Simulation summary

With HSE06 on r²SCAN geometries, we obtain for a Zn atom (bonded to 4 O; 3.47 Å from the defect) at an O vacancy holding two H (charge 0; as two H on metals; the missing O was bonded to 2 In, 1 Ga and 1 Zn; nearest metals Zn at 2.0 Å, Ga at 2.4 Å, In at 2.5 Å, In at 2.5 Å and Ga at 3.3 Å) in low-density amorphous structure of InGaZnO4 at 4.75 grams per cubic centimetre (remark: such values missed their lab check; a learned potential made the glass) a ⁶⁷Zn C_Q of -18.5 MHz.

With optB88-vdW//r²SCAN+rVV10, we obtain for the reaction O-[C3H9Si]* + Hf(NMe2)4 → O-Hf(NMe2)3* + [C3H9Si]NMe2 (Hf(NMe2)4 = tetrakis(dimethylamido)hafnium) at a full inhibitor layer of (dimethylamino)trimethylsilane (bound by SiMe3(NMe2) + H* → SiC3H9* + C2H7N; 3.0 per nm²), less one molecule per cell, on hydroxylated m-ZrO2(-111) with 4.5 × 10¹⁴ bridging OH/cm² (supercell area of 1.33 nm²) (remark: not checked against measurements; the separated products may be too high) a net reaction energy with reactants and products at infinite separation of -0.56 eV.

Calculations on bis(cyclopentadienyl)cobalt adsorbed on a full inhibitor layer of bis(dimethylamino)dimethylsilane (bound by SiMe2(NMe2)2 + H* → SiC4H12N* + C2H7N; 2.1 per nm²), less one molecule per cell, on amorphous SiO2 with 4.1 OH/nm² (supercell area of 1.45 nm²) with transition-state theory on rev-vdW-DF2//r²SCAN+rVV10 (remark: not checked against measurements; one patch of a glass that a learned potential made; the reference layer relaxed to a lower form; the slab has a lower form; with estimated vibrations) yield an activation energy for molecular desorption from the Arrhenius equation at 250 °C of 0.50 eV, a log10 of the molecular desorption rate constant in s⁻¹ at 150 °C of 10.2, a log10 of the molecular desorption rate constant in s⁻¹ at 250 °C of 11.3 and a log10 of the molecular desorption rate constant in s⁻¹ at 350 °C of 12.1.

Calculations on the reaction Al(C2H5)* + F* + C2H6(g) → Al(C2H5)2* + HF(g) at a top Al atom (originally bonded to 3 O and 3 F) on fluorine-passivated α-Al2O3(0001) with 15.3 fluorine atoms per nm² (cell area 1.37 nm²) with ωB97M-V//r²SCAN+rVV10 (remark: not checked against measurements) yield a ligand-uptake reaction energy of 3.45 eV.

Calculations on the reaction Hf(NO3)4 → HfN4O12* (with its ring open) at a full inhibitor layer of aniline (bound by aniline → C6H6N* + ½ H2; 1.9 per nm²) on clean Ru(0001) (supercell area of 1.57 nm²) with r²SCAN+rVV10 (remark: not checked against measurements; from a constrained structure, not a true saddle) yield a transition-state energy referenced to the reactants at infinite separation of -3.63 eV and a transition-state energy relative to the adsorbed state of 0.00 eV.

Calculations on adsorbed CH3OH on a molybdenum (110) surface already covered with 1.7 ethylbenzene molecules per square nanometer (1.75 nm² cell, PhEt: ethylbenzene) with r²SCAN+rVV10//rev-vdW-DF2 (remark: the same calculation in rev-vdW-DF2 missed its lab check on clean surfaces; the search may have missed a lower arrangement of the layer) yield an Ead (negative = bound) of -0.71 eV.

With ωB97M(2)//PBE0-D3(BJ), we obtain for the gas-phase reaction Zn(acac)2(CO) → Zn(acac)2 + CO (acac: acetylacetonato) (remark: not checked against measurements; a ligand is only loosely held) a DH_298 (bond dissociation enthalpy) of 6.7 kJ mol⁻¹.

Calculations on 2,2,6,6-tetramethyl-3,5-heptanedione (enol) adsorbed on TiN(111), with a full layer of O in the places of the next N, and H on one O in three (associative (non-dissociative) adsorption at 0.62 nm⁻²) with r²SCAN+rVV10 (remark: not checked against measurements; an idealized termination) yield an energy of adsorption, negative when adsorption is favorable of -1.28 eV.

With TASK, we obtain for interstitial H near the interface of Al2O3 on GaN(0001) (2.5 Å into the GaN from interface 1, the Ga face, (0001), of GaN against Al2O3, bonded to 1 N at charge +1, bonded to 2 Ga at charge -1) (remark: one site in one model; its depth differs with its charge; the same calculation in HSE06 missed its lab check) an effective correlation energy U_eff at charge state 0 of -2.69 eV.

With r2SCAN meta-GGA, we obtain for TaN (tantalum nitride) (Fm-3m, No. 225) (fully relaxed (110)[1-10] shear deformation) (remark: in r2SCAN the structure is unstable, or nearly so, even before it's strained) a length of the most stretched Ta–N bond at 0% shear strain of 2.198 Å, a length of the most stretched Ta–N bond at 1.4% shear strain of 2.214 Å, a length of the most stretched Ta–N bond at 3.5% shear strain of 2.240 Å, a length of the most stretched Ta–N bond at 7% shear strain of 2.288 Å, a length of the most stretched Ta–N bond at 10.5% shear strain of 2.344 Å and a length of the most stretched Ta–N bond at 12.2% shear strain of 2.373 Å.

Calculations on an ordered monolayer of the phosphonic acid C6H6F9O3P (R-PO(OH)2 → RPO3H* + ½ H2, R = 1H,1H,2H,2H-perfluorohexyl) on clean W(110) (1-molecule cell, 3.54 molecules/nm²) with r²SCAN+rVV10 on rev-vdW-DF2 geometries (remark: not checked against measurements) yield a ΔE_rxn per molecule (vs uncoated surface + gas, negative if favourable) of -3.24 eV and a bare-substrate work function of 5.02 eV.

With r2SCAN meta-GGA, we obtain for Ti(i) migration in CuAu-I ordered As2GaIn (P-4m2, No. 115) (an ordered alloy, path: the lowest for long-range travel within one plane, charge +2) (remark: a rival form or path lies close; not checked against measurements) a migration energy Em at ΔV/V0 = -1.5% (hydrostatic) of 0.992 eV, a migration energy Em at ΔV/V0 = +1.5% (hydrostatic) of 0.845 eV, a migration barrier Em (ε_biaxial = -2%, (001) plane) of 0.992 eV, a migration barrier Em (ε_biaxial = +2%, (001) plane) of 0.858 eV, an Em under uniaxial stress along [100] (tetragonal axes) at -1% strain, most favourable orientation of 0.938 eV and an Em under uniaxial stress along [100] (tetragonal axes) at +1% strain, most favourable orientation of 0.905 eV.